Calculated properties

Crystal  Space group  System  Functional  Remark  Result
hexagonal Zr6MnSnPb  P-6, no. 174  -  DFT-HSE06  -  density of states within about 0.4 eV of the Fermi level 0.747 states/eV per atom; highest zone-centre vibration of the computed cell 203.4 cm⁻¹; energy of mixing from Zr6MnSn2 and Zr6MnPb2 in the P-62m structure -0.241 meV/atom
hexagonal Mg14GaSn  P-6m2, no. 187  neutral Ga-on-Mg antisite defect (next to 2 Ga and 10 Mg), pure-element reservoirs, 32-atom supercell  DFT-HSE06  doubtful: it includes the strain energy of another functional's geometry  formation energy -0.18 eV
tetragonal ZrOTe  P4/nmm, no. 129  -  r²SCAN+D3(BJ)  -  volume 19.8 Å³/atom
trigonal Ba2NiF6  P-3m1, no. 164  (0001) facet, 9.0 Å slab  r²SCAN+rVV10  -  surface energy 0.61 J/m2
monoclinic Al3BAs2P2  Cm, no. 8  -  DFT-r2SCAN  -  longitudinal speed of sound in a polycrystal 7.233 km/s; transverse speed of sound in a polycrystal 4.237 km/s; elastic Debye temperature 521.3 K
tetragonal perovskite SrHfO3  -  Cu-on-Hf substitution, 1/6 substitution  DFT-r2SCAN  doubtful  substitution energy 11.37 eV
monoclinic CuMnBiSe3  P2_1/m, no. 11  (010) facet, 5.9 Å slab  DFT-r2SCAN  not the ground state  ionization potential 4.52 eV
orthorhombic ordered Rb0.5K0.5C  Pnma, no. 62  (010) facet, 5.7 Å slab  HISS  -  calculated band gap 3.86 eV